crystal & symmetry & method & remark & speed of sound (longitudinal, polycrystalline) [km s⁻¹] & v$_{t}$ (polycrystal) [km s⁻¹] & Debye temperature from elastic constants [K] & experiment \\
\hline
zinc-blende SiGe & - & optB88-vdW & - & 6.243 & 3.875 & 453.1 & - \\
antiperovskite Ca3PbO & Pm-3m & CHGNet 0.3.0 (machine-learned potential) & - & 4.262 & 1.976 & 231.6 & - \\
TiSiO$_{4}$ & F-43m & rigid-ion Morse (force field) & - & 8.936 & 4.211 & 519.8 & - \\
Al$_{3}$PAs$_{2}$ & Imm2 & PBE & - & 6.330 & 3.627 & 424.2 & - \\
fcc Mg & - & PET-MAD-S 1.6 (machine-learned potential) & - & 5.794 & 2.996 & 351.6 & Mg (P63/mmc): transverse speed of sound = 3.05 km/s (298 K, annealed); Mg (hcp, P63/mmc): longitudinal speed of sound = 5.78 km/s; Mg (hexagonal, P63/mmc): Debye temperature = 330 K \\
cubic WO$_{3}$ & - & PET-OMAD-S (machine-learned potential) & - & 7.574 & 4.231 & 584.9 & WO3 (phase not stated): Debye temperature = 380 K (1 to 55 K, calorimetric, heat capacity) \\
SrPbO$_{3}$ & Pm-3m & AM05 & - & 5.264 & 2.944 & 391.2 & - \\
ZnTe & F-43m & PBEsol & doubtful & 3.868 & 2.047 & 224.7 & longitudinal speed of sound = 3.8 km/s (298 K), Debye temperature = 223 K (zincblende, from elastic constants, low-temperature limit) \\
antifluorite Rh$_{2}$P & - & MACE-MPA-0 (machine-learned potential) & - & 6.285 & 3.291 & 454.4 & - \\
Fe$_{7}$Mo & Im-3m & MACE-MPA-0 (machine-learned potential) & - & 6.008 & 3.123 & 452.2 & - \\
MoTi$_{2}$Al & Fm-3m & EAM (force field) & - & 5.665 & 2.665 & 343.9 & - \\
Cu3Au-type PtCu$_{3}$ & - & SevenNet-l3i5 (machine-learned potential) & - & 4.482 & 2.202 & 313.8 & - \\